bcc Ta(110)/tetragonal CuGaS$_{2}$(101) junction
functional: r2SCAN+rVV10
shortest distance across: 2.39 Å
interface dipole: -0.10 eV